{"formula": "otherwise H-covered Si(001) with a (2×1) reconstruction", "case": "reaction Cl* + H* → HCl(g) (recombinative desorption) at neighbouring atoms of two dimers in one row (Si-Cl and Sn-H), cell cross-section 2.36 nm² parallel to the surface", "xc": "RPBE//r2SCAN+rVV10", "remark": "r2SCAN+rVV10 missed its lab check on barriers; the saddle may be that of another motion", "E_act [eV]": 1.92, "ΔE‡_rev (adsorbed products) [eV]": 0.02, "overall activation energy, largest rise from any state to a later one, with desorption included [eV]": 1.92}
{"formula": "clean Ru(0001) surface", "case": "reaction C6H13S* + H2O → HexSH + OH* at a full inhibitor layer of hexanethiol (bound by HexSH → C6H13S* + ½ H2; 5.7 per nm²), cell footprint 1.57 nm²", "xc": "optB88-vdW//r2SCAN+rVV10", "remark": "r2SCAN+rVV10 missed its lab check on layers' densities and losses; a higher saddle may lie on the way", "reaction barrier from the adsorbed state [eV]": 1.27, "transition-state level, with the zero of energy at the separated reactants [eV]": 1.01}
{"formula": "amorphous Si3N4 with 4.3 NH2 and 4.3 NH per 100 Å² of surface", "case": "reaction N-H* + AlEt3 → N-AlEt2* + C2H6 (AlEt3 = triethylaluminium), cell footprint 1.16 nm²", "xc": "rev-vdW-DF2//r2SCAN+rVV10", "remark": "r2SCAN+rVV10 missed its lab check on barriers; its edge-sharing tetrahedra may be unusually reactive; one patch of a glass that a learned potential made; the slab has a lower form", "reaction barrier from the adsorbed state [eV]": 0.94, "transition-state level, with the zero of energy at the separated reactants [eV]": -0.68}
{"formula": "clean W(110) surface", "case": "reaction EtOH → OEt* + H* (by O-H scission; EtOH = ethanol), cell footprint 1.13 nm²", "xc": "optB88-vdW//r2SCAN+rVV10", "remark": "r2SCAN+rVV10 missed its lab check on barriers", "reaction barrier from the adsorbed state [eV]": 0.37, "transition-state level, with the zero of energy at the separated reactants [eV]": -0.63}
{"formula": "AlN(0001) fully covered by NH2 and NH3 in a 3:1 ratio, one per top Al site", "case": "reaction N-H* + Ru(PhEt)(Et-chd) → N-Ru(PhEt)(Et-chd·H)* (Ru(PhEt)(Et-chd) = (1-ethyl-1,4-cyclohexadiene)(ethylbenzene)ruthenium), cell footprint 1.00 nm²", "xc": "HSE06-D3(BJ)//r2SCAN+rVV10", "remark": "r2SCAN+rVV10 missed its lab check on barriers; a lower path may exist; crowded by its periodic images; the polar slab has an unscreened field", "reaction barrier from the adsorbed state [eV]": 2.82}
{"formula": "H-covered Si0.5Ge0.5(100)-(2×1) in which both atoms of every dimer carry one H each", "case": "reaction Ge-H* + SiH2Cl2 → Ge-SiH2Cl* + HCl, cell footprint 1.22 nm²", "xc": "ωB97M-V//r2SCAN+rVV10", "remark": "r2SCAN+rVV10 missed its lab check on barriers; one random arrangement of the alloy", "reaction barrier from the adsorbed state [eV]": 1.93, "transition-state level, with the zero of energy at the separated reactants [eV]": 1.55}
{"formula": "α-Al2O3(0001) slab with a fluorinated surface holding 15.3 F per nm²", "case": "ligand transfer F* + Hacac → acac* + HF, which hands acac to a top Al atom (originally bonded to 3 O and 3 F), simulation cell with a 1.37 nm² cross-section parallel to the surface", "xc": "ωB97M-V//r2SCAN+rVV10", "remark": "r2SCAN+rVV10 missed its lab check on barriers; a higher saddle may lie on the way; a lower path may exist; a surface atom is also pulled from its site; the saddle may be that of another motion", "energy barrier from the adsorbed state [eV]": 1.94, "relative energy of the transition state, with the separated reactants as zero [eV]": 1.44, "barrier for the reverse step, starting from the adsorbed products [eV]": 0.00}
{"formula": "Si(111) covered by 1 ML H (one per top Si atom)", "case": "etch step (*Si)SiCl3 + Cl(g) → *Si• + SiCl4(g) (Cl• breaking the last Si-Si back bond), simulation cell with a 1.15 nm² cross-section parallel to the surface", "xc": "rev-vdW-DF2//r2SCAN+rVV10", "remark": "r2SCAN+rVV10 missed its lab check on barriers; a barrierless path may exist; a lower path may exist; semilocal DFT tends to lower or remove radicals' barriers; the saddle covers only part of the step; the saddle may be that of another motion", "energy barrier from the adsorbed state [eV]": 0.00, "barrier for the reverse step, starting from the adsorbed products [eV]": 1.40, "overall energy barrier, desorption included (largest energy rise from any state to any later state) [eV]": 0.34}